{"compound": "ZrCl₄ on am-SiO₂ with a surface OH concentration of 4.1×10¹⁴ cm⁻²", "system": "molecularly adsorbed at 0.69 per nm²", "method": "RPBE-D3//r²SCAN+rVV10", "remark": "the same calculation in r2SCAN+rVV10 missed its lab check; distant slab atoms move, so it may depend on the cell's size; one small patch, and a learned potential made the glass; the surface is metastable, as it has a lower form", "adsorption energy (negative if bound) [eV]": -0.88}